Simulation summary

Calculations on Au_Si in 3C-SiC (spin state with total moment 2 μB for defect charge +1 and 3 μB for defect charge 0) with HSE (remark: such values missed their lab check) yield an emission linewidth at 0 K for electron capture by the +1 charge state of 0.32 eV.

Calculations on Va_Ga in zinc-blende GaP (spin state with total moment 1 μB for defect charge -2 and 0 μB for defect charge -3) with HISS (remark: such values missed their lab check) yield an emission linewidth at 0 K for electron capture by the -2 charge state of 0.20 eV and a 0 K emission peak width (FWHM) for capture of a VBM hole by the -3 charge state of 0.16 eV.

With HISS, we obtain for the (Ti_Hf–F_O) defect complex in monoclinic HfO2 [P21/c] (3-fold Hf-coordinated O site, mean distance 2.08 Å, total magnetic moment 0 μB for q = +1 and 1 μB for q = 0, metastable configuration for q = 0) (remark: such values missed their lab check) an emission linewidth at 0 K for electron capture by the +1 charge state of 0.63 eV.

Calculations on Fe_i in alpha-GaN (spin state with total moment 5 μB for defect charge +3 and 4 μB for defect charge +2) with r²SCAN (remark: one charge would lose its carrier to a band; such values missed their lab check) yield an emission linewidth at 0 K for electron capture by the +3 charge state of 0.33 eV.

Calculations on the (Va_O–Ga_Hf) defect complex in ordered Hf0.5Zr0.5O2 [Pc] (2Hf+1Zr-coordinated O site (mean 2.11 Å), net spin polarization 1 μB in the 0 charge state and 0 μB in the -1 charge state) with HISS (remark: one charge is never the lowest (negative U); one vibration describes it poorly; the host also self-traps holes; such values missed their lab check) yield a 0 K emission peak width (FWHM) for capture of a VBM hole by the -1 charge state of 0.48 eV.

With r²SCAN, we obtain for the (Va_Al–Ca_Al) defect complex in wurtzite AlN [P63mc] (μ_tot(q = -2) = 2 μB, μ_tot(q = -3) = 1 μB, q = -2 in a metastable atomic configuration) (remark: the pair isn't bound at some charges; such values missed their lab check) an emission linewidth at 0 K for electron capture by the -2 charge state of 0.49 eV and a 0 K emission peak width (FWHM) for capture of a VBM hole by the -3 charge state of 0.40 eV.

Calculations on In on Ge's site next to In on Ge's site in diamond-cubic Ge [Fd-3m] (net spin 0 μB at charge 0 and 1 μB at charge -1) with DD-r2SCAN (remark: the pair isn't bound at some charges; such values missed their lab check) yield an emission linewidth at 0 K for electron capture by the 0 charge state of 0.11 eV and a 0 K emission peak width (FWHM) for capture of a VBM hole by the -1 charge state of 0.08 eV.

Calculations on B on Si's site next to interstitial Mn in diamond cubic Si [Fd-3m] (net spin 5 μB at charge +1 and 4 μB at charge 0) with DD-r2SCAN (remark: such values missed their lab check) yield an emission linewidth at 0 K for electron capture by the +1 charge state of 0.09 eV and a 0 K emission peak width (FWHM) for capture of a VBM hole by the 0 charge state of 0.11 eV.